compound; space group; method; remark; E_form [eV atom⁻¹]
TcNiPdSe6; P312; r2SCAN; doubtful: it includes the strain energy of another functional's geometry; -0.23
Cu3Au-type MnPd₃; -; HSE06; -; -0.52
ordered Mg₀.₅Cd₀.₅GeAs₂; I4̄; HSE06; doubtful: it includes the strain energy of another functional's geometry; -0.26
Al₃CoRh₂; P4/mmm; r2SCAN; -; -0.96